First-principles data

When the Σ75 (7-51)[11-2] symmetric tilt grain boundary in fcc Cu is calculated with r²SCAN, the minimum Cu-Cu internuclear distance is 2.36 angstrom.